With r2SCAN+rVV10, we obtain for C10H18MnN2O8 (P21/c, No. 14) an elastic modulus c11 of 31.9 GPa, an elastic modulus c12 of 11.5 GPa, an elastic modulus c13 of 16.8 GPa, an elastic modulus c22 of 28.8 GPa, an elastic modulus c23 of 12.6 GPa and an elastic modulus c33 of 35.9 GPa.
Calculations on MnCo3Ga2 (P-3m1, No. 164) with r²SCAN yield a logarithmic derivative of the magnetic moment with respect to volume of 1.51 and a hydrostatic bulk modulus of 175 GPa.
Calculations on CaSb10O10S6 (C2/c, No. 15) with HSE yield a calculated band gap of 2.50 eV.
Calculations on Tl2PaI4Br2 (C2/m, No. 12) with r2SCAN+rVV10 yield a magnetic moment per atom of 0.11 μB per atom.
Calculations on Cu2AuBr8 (C2/m) with r2SCAN+U+rVV10 yield an opposite-spin valence band edge below the VBM of 0.15 eV and an opposite-spin conduction band edge above the CBM of 0.76 eV.
Calculations on Lu5Si3B (P63/mcm) with r²SCAN yield a Lu 5d projected DOS at the Fermi level (states/eV per Lu atom) of 0.75, a Lu 4f projected DOS at the Fermi level (states/eV per Lu atom) of 0.007, a Si 3p projected DOS at the Fermi level (states/eV per Si atom) of 0.35 and a B 2p projected DOS at the Fermi level (states/eV per B atom) of 0.94.
Calculations on Sc3InO2 (Pmmn, No. 59) with r²SCAN yield an elastic modulus c11 of 148 GPa, an elastic modulus c12 of 78.5 GPa, an elastic modulus c13 of 50.0 GPa, an elastic modulus c22 of 154 GPa, an elastic modulus c23 of 58.2 GPa and an elastic modulus c33 of 89.0 GPa.
Calculations on NaCa2YBr8 (P2/m, No. 10) with r2SCAN+rVV10 shifted to the HSE06 gap yield a long-wavelength refractive index of 1.79, an electronic contribution to the dielectric constant of 3.22, a n at 589 nm of 1.83, an optical anisotropy Δn in the long-wavelength limit of 0.026, a double refraction for 589 nm light of 0.028 and an Abbe coefficient of 31.